| Formula | Symmetry | System | Method | Calculated energy separation between the highest filled and lowest empty states [eV] |
|---|---|---|---|---|
| In6P2AsSb3 | Pm, #6 | Te incorporated on the Sb sublattice (TeSb) (site 3 of 3), 1 in every 6 substituted | DFT-HSE06 | 0.000 |
| Cu2HgSnS2Se2 | Fmm2, #42 | - | PBEsol+D3(BJ) | 0.000 |